Computed values

Calculations on Hf(OEt)4 adsorbed on Si(100)-(2×1), with one Cl on each dimer atom (coverage 0.42 per nm², reacted: HfC8H20O4Cl2 (with Cl2 from the surface, on Si)) with HSE06-D3//r²SCAN+rVV10 (remark: not checked against measurements; counts from the monomer, though the vapour can be largely dimers; other products may be lower) yield a reactive adsorption energy from the gas (negative if exothermic) of -1.32 eV.
Calculations on NO adsorbed on bare Ta(110) (coverage 0.81 per nm², reacted: split into N (on Ta) and O (on Ta), 1 N-O bond opened) with rev-vdW-DF2 (remark: the same calculation in r2SCAN+rVV10 missed its lab check; other products may be lower) yield a reactive adsorption energy from the gas (negative if exothermic) of -9.16 eV.
With HSE06-D3//r²SCAN+rVV10, we obtain for acetone adsorbed on amorphous SiO2 with 4.1 Si-CH3 per nm² (coverage 0.69 per nm², reacted: C4H9O (with CH3 from the surface, on Si)) (remark: not checked against measurements; one small patch, and a learned potential made the glass; other products may be lower) a reactive adsorption energy from the gas (negative if exothermic) of -1.63 eV.
Calculations on O₂ on Ge(100)(2×1) with a single OH and a single H on each dimer, the OH groups aligned on one side of the row (coverage 0.78 per nm², reacted: 2 of its O on 1 Ge, inserted into a surface bond, and in the surface 1 Ge-Ge bond opened) with ωB97M-V//r²SCAN+rVV10 (remark: not checked against measurements; other products may be lower) yield a reactive adsorption energy from the gas (negative if exothermic) of -1.72 eV.
Calculations on atomic N adsorbed on Ru(0001), with a full layer of H in fcc hollows (coverage 0.99 per nm², reacted: NH (with H from the surface, on Ru)) with RPBE (remark: not checked against measurements; other products may be lower) yield a reactive adsorption energy from the gas (negative if exothermic) of -5.21 eV.
Calculations on AlCl₃ on an initially clean (101̄0) surface of AlN (coverage 1.08 per nm², reacted: split into AlCl2 (on Al and N) and Cl (on Al), 1 Al-Cl bond opened) with rev-vdW-DF2//r²SCAN+rVV10 (remark: not checked against measurements; counts from the monomer, though the vapour can be largely dimers; other products may be lower) yield a reactive adsorption energy from the gas (negative if exothermic) of -4.06 eV.
Calculations on SF6 adsorbed on bare InP(110) (coverage 0.68 per nm², reacted: split into SF3 (unbound), 2 × F (on In) and F (on P), 3 S-F bonds opened) with ωB97M-V//r²SCAN+rVV10 (remark: the same calculation in r2SCAN+rVV10 missed its lab check; other products may be lower) yield a reactive adsorption energy from the gas (negative if exothermic) of -2.75 eV.
With vdW-DF2, we obtain for F₂ adsorbed on the clean NiSi(010) surface, indexed in the Pnma setting with b shortest (coverage 0.89 per nm², reacted: split into 2 × F (on Si), 1 F-F bond opened) (remark: not checked against measurements; the thin slab distorts; the surface is metastable, as it has a lower form) a reactive adsorption energy from the gas (negative if exothermic) of -8.62 eV.